Calculated properties

r2SCAN meta-GGA predicts that CsGdTe₄ (space group P4/nbm, #125) has a volume of 38 Å³ per atom.